With RPBE, we obtain for diffusion of the pair of substitutional S and a vacancy on Ti sites along the (011) twin boundary in C54 TiSi2 (with a the shortest axis and c the longest) (remark: not checked against measurements; a path might leave an antisite behind; the defect's lowest form includes an antisite, and might come apart) a migration barrier in the easiest direction minus the bulk's of 0.03 eV and a migration barrier in the easiest direction minus the bulk's, plus the segregation energy of -0.76 eV. Calculations on diffusion of the interstitial C along the Σ3 (112)[1-10] symmetric tilt grain boundary in fluorite CoSi2 with GGA-PBEsol (remark: not checked against measurements; some host atoms leave their sites in the lowest form; the defect's lowest form includes an antisite, and might come apart) yield a migration barrier in the easiest direction minus the bulk's of -0.46 eV and a migration barrier in the easiest direction minus the bulk's, plus the segregation energy of -1.08 eV.